Si vacancy with added 3 H near the interface of pseudomorphic Si0.75Ge0.25 on Si(001), 3.4 Å into the Si from interface 1 by HSE06 (remark: one site in one model; shallow levels aren't counted) → thermodynamically stable charge state for EF at the Si0.75Ge0.25 valence band maximum 0.00 e, stable defect charge state at EF = EC of Si0.75Ge0.25 -1 e
an O vacancy with added N near the interface of SiO2 on Si0.75Ge0.25(001) strained to Si, 0.3 Å into the Si0.75Ge0.25 from interface 1 by HISS (remark: one site in one model; shallow levels aren't counted; the defect moves or rebonds away from this site) → thermodynamically stable charge state for EF at the Si0.75Ge0.25 valence band maximum 1 e, stable defect charge state at EF = EC of Si0.75Ge0.25 -1 e